Calculated properties

hexagonal Os1 Ta2 V3 in #194, (21-30) surface by DFT (r2SCAN) -> workfunction 4.15 eV